First-principles data

Ga2TeS in Ima2; PBE; average volume per atom 27 A^3/atom
WMo3Se3Te5 in Pm, +3% biaxial strain in the (001) plane; r2SCAN+D3(BJ); lattice parameter a 6.272 Å; cell length b 3.518 Å; c 13.30 Å; volumetric mass density 7.623 g/cm^3; ⟨dNN⟩ 2.670 Å; shortest bond length from Mo to its first coordination sphere 2.625 Å
AlIn in R-3m; PBEsol; density of states N(E) averaged over approximately EF ± 0.2 eV 0.449 states/eV per atom; average Fermi velocity 13.43 10⁵ m/s; arithmetic mean of the Voigt and Reuss shear moduli 6.41 GPa; Young's modulus (Voigt–Reuss–Hill average) 18.52 GPa; Poisson's ratio (Hill) 0.444; longitudinal wave speed cL in a polycrystal 3.381 km/s
Ti3Ge2Si in P6_3/mmc, No. 194; PET-MAD-S 1.6 (machine-learned potential); arithmetic mean of the Voigt and Reuss shear moduli 47.34 GPa; Young's modulus (Voigt–Reuss–Hill average) 124.5 GPa; elastic stiffness coefficient c11 141.3 GPa; elastic stiffness coefficient c12 84.71 GPa; elastic stiffness coefficient c13 102.5 GPa; elastic stiffness coefficient c33 152.9 GPa
NiGe in P63/mmc; PBE; formation energy per atom -0.3 eV atom⁻¹
Ta2NbN3 in Cm, No. 8, biaxial ε∥ = -0.8%, (001) plane; PBE; density of states N(E) averaged over approximately EF ± 0.2 eV 0.048 states/eV per atom; E(ε) − E(0) 3.226 meV per atom; mean in-plane stress σ∥ (positive = tensile) -5.785 GPa
Si5GeSb8 in Pm, No. 6; PBE; average volume per atom 33 A^3/atom
ZrWO5 in I4mm, No. 107; LDA; formation energy per atom -2.9 eV atom⁻¹